Simulation summary

H2 on Ru(10-15) with 2.4 Me-amd nm⁻² preadsorbed (1.69 nm² cell, Me-amd: N,N'-dimethylacetamidinate) was studied in optB88-vdW//rev-vdW-DF2 (remark: the same calculation in rev-vdW-DF2 missed its lab check on clean surfaces; an adsorbed state may be short-lived; it may split as it lands), where its binding energy to the surface (negative if bound) equals -0.36 eV.

Within RPBE-D3//r2SCAN+rVV10, Sn(NMe2)4 adsorbed on aminated monoclinic HfO2(001), with 3.8 bridging NH2 and 3.8 bridging OH per nm² (coverage 0.95 per nm², intact) (remark: not checked against measurements; the surface is metastable, as it has a lower form; at best metastable, as a reacted form is lower in r2SCAN+rVV10) is found to have a ΔE_ads (negative means binding) of -0.92 eV.